{"formula": "Ge(111) with one F on each top Ge atom", "case": "etch step (*Ge)2GeF2 + Cl(g) → (*Ge)GeClF2 + *Ge• (Cl• breaking the Ge-Ge back bond; once the site has reacted with 1 F2), periodic surface cell, 1.25 nm² in area", "xc": "r2SCAN+rVV10", "remark": "not checked against measurements; an adsorbed atom starts beneath the surface; the path was followed in a higher electronic state; without the halogen atom's spin-orbit coupling", "reaction energy ΔEr from the isolated reactants to the product [eV]": -2.03}
{"formula": "H-covered 4H-SiC(0001)", "case": "reaction SiH2(g) + H* → SiH3* (insertion in a surface bond) at a surface Si atom, slab model with a 0.98 nm² lateral cell", "xc": "rev-vdW-DF2//r2SCAN+rVV10", "remark": "not checked against measurements; a structure isn't fully relaxed", "ΔE_rxn from the separated reactants to the product, at the most favourable site found [eV]": -2.43}
{"formula": "decomposition of SiHCl3* to SiHCl2* + Cl* over silicon-terminated NbSi2(10-12) with preadsorbed iodine (5.2 atoms/nm²)", "case": "slab area 1.53 × 10⁻¹⁴ cm² per cell", "xc": "r2SCAN+rVV10//rev-vdW-DF2", "remark": "not checked against measurements; the surface itself rearranges", "reaction energy for separately adsorbed reactants and products [eV]": -0.48}
{"formula": "reaction SiCl3OC(CH3)(CHC(CH3)(O))* → acac* + SiCl3* on Sc/Si-terminated ScSi(010) (axes c < a < b)", "case": "acac: acetylacetonate", "xc": "optB88-vdW//rev-vdW-DF2", "remark": "not checked against measurements; a lower, chelated state may have been missed", "reaction energy for separately adsorbed reactants and products [eV]": -1.68}
{"formula": "reaction SiF3* → SiF2* + F* on Si-terminated ZrSi2(021) (axes c < a < b)", "xc": "r2SCAN+rVV10//rev-vdW-DF2", "remark": "not checked against measurements", "reaction energy for separately adsorbed reactants and products [eV]": 0.04}
{"formula": "CH3CH2I* dissociation to CH2CH2I* + H* on F/Rh(111) with 9.9 F atoms/nm²", "case": "slab area 1.01 × 10⁻¹⁴ cm² per cell", "xc": "optB88-vdW//rev-vdW-DF2", "remark": "not checked against measurements", "reaction energy for separately adsorbed reactants and products [eV]": 0.59}
{"formula": "reaction CH* → C* + H* on Si-terminated HfSi(210) (axes b < c < a)", "xc": "r2SCAN+rVV10//rev-vdW-DF2", "remark": "not checked against measurements; the surface itself rearranges", "reaction energy for separately adsorbed reactants and products [eV]": 0.95}
{"formula": "decomposition of SiHCl3* to SiHCl2* + Cl* over silicon-terminated Mo3Si(110) with preadsorbed iodine (5.9 atoms/nm²)", "case": "slab area 1.35 × 10⁻¹⁴ cm² per cell", "xc": "rev-vdW-DF2", "remark": "not checked against measurements; an adsorbed state may be short-lived", "reaction energy for separately adsorbed reactants and products [eV]": 1.59}